Simulation summary

crystal  symmetry  method  result
BaGaSnH  P3m1  r2SCAN  quadrupole coupling size (Ga) 10.4 MHz; highest NQR line (Ga) 5.18 MHz; field gradient Vzz (Sn) -15.7 ×10²¹ V/m²; field gradient's asymmetry (Sn) 0.00; field gradient Vzz (H) 0.45 ×10²¹ V/m²; field gradient's asymmetry (H) 0.00
BaTaH$_7$  P2$_1$  r2SCAN  quadrupole coupling size (Ta) 1585 MHz; highest NQR line (Ta) 336 MHz
C$_{15}$H$_{18}$Cl$_2$S$_2$  C2/c  r2SCAN+rVV10  quadrupole coupling size (Cl) 65.9 MHz; highest NQR line (Cl) 33.0 MHz
MgPdPt$_4$  P2$_1$/m  r2SCAN  quadrupole coupling size (Pd) 61.7 MHz; highest NQR line (Pd) 16.5 MHz
SrCuIrO$_5$  C2/c  r2SCAN+U  quadrupole coupling size (Cu) 87.1 MHz; highest NQR line (Cu) 43.6 MHz
TiTaCAs  P-6m2  r2SCAN  quadrupole coupling size (Ta) 68.1 MHz; highest NQR line (Ta) 14.6 MHz; field gradient Vzz (C) 0.18 ×10²¹ V/m²; field gradient's asymmetry (C) 0.00
LaLuO$_3$  R-3c  r2SCAN  quadrupole coupling size (Lu) 880 MHz; highest NQR line (Lu) 189 MHz; field gradient Vzz (O) 2.82 ×10²¹ V/m²; field gradient's asymmetry (O) 0.41; quadrupole coupling size (O) 1.74 MHz; highest NQR line (O) 0.507 MHz
NiPt$_3$Zn  C2/m  r2SCAN  quadrupole coupling size (Zn) 5.17 MHz; highest NQR line (Zn) 1.55 MHz
Sc$_2$TiMnSi$_2$  P-4m2  r2SCAN  quadrupole coupling size (Ti) 1.33 MHz; highest NQR line (Ti) 0.284 MHz; field gradient Vzz (Mn) 2.32 ×10²¹ V/m²; field gradient's asymmetry (Mn) 0.00; quadrupole coupling size (Mn) 18.5 MHz; highest NQR line (Mn) 5.55 MHz
Cs$_2$Mn(SeO$_4$)$_2$·6H$_2$O  P2$_1$/c  r2SCAN+U  quadrupole coupling size (Mn) 19.1 MHz; highest NQR line (Mn) 5.44 MHz; field gradient Vzz (Se) -1.40 ×10²¹ V/m²; field gradient's asymmetry (Se) 0.82
K$_2$Th$_2$S$_5$  Cmce  r2SCAN+rVV10  quadrupole coupling size (Th) 508 MHz; highest NQR line (Th) 152 MHz
KNaNbOF$_5$  Pna2$_1$  r2SCAN  quadrupole coupling size (Na) 1.52 MHz; highest NQR line (Na) 0.803 MHz; field gradient Vzz (Nb) -11.6 ×10²¹ V/m²; field gradient's asymmetry (Nb) 0.13; quadrupole coupling size (Nb) 89.4 MHz; highest NQR line (Nb) 14.9 MHz
Rb$_2$Ca(CO$_3$)$_2$  R-3m  r2SCAN  quadrupole coupling size (O) 7.72 MHz; highest NQR line (O) 2.04 MHz
MgRuSn  P4/nmm  r2SCAN  quadrupole coupling size (Ru) 50.7 MHz; highest NQR line (Ru) 15.2 MHz; field gradient Vzz (Sn) -3.22 ×10²¹ V/m²; field gradient's asymmetry (Sn) 0.00
BaLaI$_5$  P2$_1$/m  r2SCAN+rVV10  quadrupole coupling size (La) 21.8 MHz; highest NQR line (La) 4.58 MHz
Hf$_6$MoPd  I4/mmm  r2SCAN  quadrupole coupling size (Pd) 67.2 MHz; highest NQR line (Pd) 20.2 MHz